Calculated properties

formula; case; method; electrosorption potential of H in r2SCAN [V]; electrosorption valency of H (r2SCAN)
monoclinic Sn₅Cu₆; pH: 0; r²SCAN; -0.05; 1